DFT results

| formula | space group | system | method | remark | result |
|---|---|---|---|---|---|
| ordered ScIn₀.₅Ga₀.₅O₃ | R3 | ε_[112̄0] = -1.2%, uniaxial | GGA-PBEsol | - | effective mass of electrons 0.38 m_e |
| TaSi4C5 | R3m | - | GFN1-xTB (tight binding) | - | minimum optical phonon frequency ω_min at the Γ point (imaginary modes negative) 71.43 cm⁻¹ |
| Al2TiO5 | Cmc21 | +2% uniaxial strain along [010] | PET-MAD-S 1.6 (machine-learned potential) | - | strain-induced change in total energy 3.617 meV/atom; σ (uniaxial, tension positive) 5.584 GPa |
| CuS | P4₂/mmc | ε_[110] = -1.5%, uniaxial | r2SCAN meta-GGA | - | average DOS within approximately ±0.2 eV of the Fermi level 0.387 states/eV per atom; average band velocity magnitude at EF 6.284 10⁵ m/s; strain-induced change in total energy 0.014 meV/atom; σ (uniaxial, tension positive) -0.021 GPa |
| ordered W₀.₅Mo₀.₅O₃ | - | sheet, +1% in-plane uniaxial strain perpendicular to the shortest lattice vector | HSE06@PBE | - | calculated band gap 3.08 eV |
| ScNbPSe₂ | R3m | - | PBE+D3(BJ) | - | average DOS within approximately ±0.2 eV of the Fermi level 0.424 states/eV per atom |
| 2H-InCuO₂ | - | 3 GPa | GGA-PBEsol | doubtful | harmonic average of the effective mass of holes over crystal directions 2.801 m_e |
| FePtNi6 | P4/mmm | +1.5% uniaxial strain along [001] | GGA-PBE | - | calculated band gap 0.00 eV |
| Li₂BiSbO₆ | P4/m | - | HSEsol | - | calculated band gap 1.28 eV |
| BeCd₂SSe₂ | Imm2 | - | GGA-PBE | - | volume per atom 23.7 Å^3/atom |
| Pb₂SnNbO₆ | P4/mmm | - | MACE-MPA-0 (machine-learned potential) | without LO-TO splitting | highest-frequency Γ mode without LO–TO splitting 590 cm⁻¹ |
| TiNbRu₄Al₂ | Pmm2 | - | GGA-PBE | - | average DOS within approximately ±0.2 eV of the Fermi level 0.705 states/eV per atom |